DFT results

(001)-oriented titanium monoselenide surface (Pnma, orthorhombic), 9.4 Å slab
functional: PW91
density of states within about 0.2 eV of the Fermi level: 1.173 states/eV per atom

(001)-oriented orthorhombic palladium monogermanide surface, 9.5 Å slab
functional: PBE
density of states within about 0.2 eV of the Fermi level: 0.513 states/eV per atom

(100)-oriented ZrGa3 surface (I4/mmm, tetragonal), 7.8 Å slab
functional: PBE
density of states within about 0.2 eV of the Fermi level: 0.683 states/eV per atom

LiFeP (P4/nmm), (100) surface, 5.5 Å film
functional: PBEsol
remark: doubtful
density of states within about 0.2 eV of the Fermi level: 0.967 states/eV per atom